Formula; Symmetry; System; Functional; Remark; Result
4H-carborundum; -; B–Cl complex (B_Si–Cl_C), lowest-energy configuration for each charge state; DD-r²SCAN; not checked against measurements; "Ω_rel for q = +2 with E_F at the valence-band maximum 3.5 Å^3; relaxation volume (charge state +2, electron reservoir at the CBM) 4.5 Å^3; strain derivative of the defect formation energy, dE_f/dε, for biaxial tension in the (001) plane, q = +2, E_F at the VBM -189 meV/%; dE_f/dε for uniaxial stress ∥ [100] (ε > 0 in tension, q = +2, E_F = E_VBM, min. over orientations) -96 meV/%; formation energy change per unit tensile strain under [100] uniaxial stress, highest value over orientations, q = +2, E_F at the valence band maximum -34 meV/%"
theta-aluminium oxide; -; interstitial Ru, at the lowest point of the migration energy curve; DFT-HSE06; not checked against measurements; "Ω_rel for q = +1 with E_F at the valence-band maximum 14.7 Å^3; relaxation volume (charge state +1, electron reservoir at the CBM) 22.0 Å^3"
monoclinic gallia; -; Be–Li complex (Be_Ga–Li_Ga), lowest-energy configuration for each charge state; DD-r²SCAN; not checked against measurements; relaxation volume of the defect with charge 0 -0.9 Å^3
niobium disilicide (NbSi2); P6222, no. 180; interstitial P, energetically preferred site, P with 4 Si and 4 Nb neighbors; DFT-r2SCAN; rough, from a coarse k-mesh; relaxation volume 15.5 Å^3
Ru2Si (ruthenium silicide); Pnma, no. 62; C–vacancy complex (C_i–V_Ru), Ru vacancy at Wyckoff 4c, nearest Si neighbor at 2.45 Å; DFT-r2SCAN; -; "relaxation volume V_rel calculated with a supercell of 192 lattice sites 3.8 Å^3; shortest defect–Si distance 1.84 Å; distance from the C defect atom to the center of the vacant site 2.02 Å; Q_Bader(C), defect atom -1.30 e"
α-quartz silicon dioxide; -; Al–K complex (Al_Si–K_i), lowest-energy configuration for each charge state; DD-r²SCAN; "depends on the cell's size; not checked against measurements"; "relaxation volume of the defect with charge 0 45.5 Å^3; biaxial strain coefficient of the formation energy, (001) plane, tensile strain positive, charge state q = 0 -213 meV/%; minimum ∂E_form/∂ε over orientations, uniaxial tension along [100] with lateral relaxation, charge state 0 -126 meV/%; maximum ∂E_form/∂ε over orientations, uniaxial tension along [100] with lateral relaxation, charge state 0 -66 meV/%"
wurtzite beryllia; -; interstitial Hf, at the lowest point of the migration energy curve; DFT-HSE06; "a rival form or path lies close; not checked against measurements"; "Ω_rel for q = +2 with E_F at the valence-band maximum 24.7 Å^3; relaxation volume (charge state +2, electron reservoir at the CBM) 40.8 Å^3"
Ru2Al3 intermetallic; I4/mmm, no. 139; Ar trapped at a vacancy of Al, most stable Al vacancy site, Ar with 5 Ru and 9 Al neighbors; DFT-r2SCAN; rough, from a coarse k-mesh; relaxation volume 7.4 Å^3